Computed values

At the MACE-MPA-0 (machine-learned potential) level, trigonal Ni5Pd (space group P-3m1) shows an elastic constant C44 of 58.27 GPa, a Poisson's ratio (Hill average) of 0.332, a longitudinal speed of sound in a polycrystal of 5.555 km/s, a transverse speed of sound in a polycrystal of 2.788 km/s and an elastic Debye temperature of 408.8 K.
According to SevenNet-l3i5+D3(BJ) (machine-learned potential), rhombohedral LiAgSbNbO6 (space group R3) has an elastic constant C44 of 79.40 GPa, a Poisson's ratio (Hill average) of 0.293, a longitudinal speed of sound in a polycrystal of 6.362 km/s, a transverse speed of sound in a polycrystal of 3.440 km/s and an elastic Debye temperature of 506.3 K.
According to EAM (force field), trigonal AlAgCu2 (space group P-3m1) has an elastic constant C44 of 20.19 GPa, a Poisson's ratio (Hill average) of 0.383, a longitudinal speed of sound in a polycrystal of 4.205 km/s, a transverse speed of sound in a polycrystal of 1.834 km/s and an elastic Debye temperature of 252.0 K.
According to SevenNet-l3i5 (machine-learned potential), Ba2SrHf3O9 (space group P4/mmm) has an elastic constant C44 of 84.35 GPa, a Poisson's ratio (Hill average) of 0.247, a longitudinal speed of sound in a polycrystal of 6.055 km/s, a transverse speed of sound in a polycrystal of 3.508 km/s and an elastic Debye temperature of 473.9 K.
At the PET-OMat-S (machine-learned potential) level, tetragonal MnFePd2 (space group I-4m2) (remark: not the ground state) shows an elastic constant C44 of 66.63 GPa and a Poisson's ratio (Hill average) of 0.335.
At the GFN1-xTB (tight binding) level, SnSi11 (space group P3m1) shows an elastic constant C44 of 34.00 GPa, a Poisson's ratio (Hill average) of 0.290, a Vickers hardness (empirical estimate) of 5.870 GPa, a longitudinal speed of sound in a polycrystal of 7.093 km/s, a transverse speed of sound in a polycrystal of 3.859 km/s and an elastic Debye temperature of 452.9 K.
At the PET-OMat-S (machine-learned potential) level, tetragonal VGeSi (space group I4mm) shows an elastic constant C44 of 153.3 GPa and a Poisson's ratio (Hill average) of 0.222.
At the MACE-MPA-0 (machine-learned potential) level, AlB2-type HoB2 shows an elastic constant C44 of 132.6 GPa, a Poisson's ratio (Hill average) of 0.164, a longitudinal speed of sound in a polycrystal of 6.517 km/s, a transverse speed of sound in a polycrystal of 4.133 km/s and an elastic Debye temperature of 596.3 K.